Simulation summary

We ran RPBE on a normal Si–Si bond in the vicinity of the Si0.75Ge0.25(001)/SiO2 interface (Si0.75Ge0.25 at the in-plane lattice constant of Si) (1.6 Å into the Si0.75Ge0.25 from interface 1, total charge 0, reaction: Si-Si + H2S → Si-SH + H-Si) (remark: one path at one site in one model; an end point may not be fully relaxed; the products have a lower arrangement; not checked against measurements) and found that its energy of the final state relative to the neutral site alone and H2S in the gas is 2.74 eV.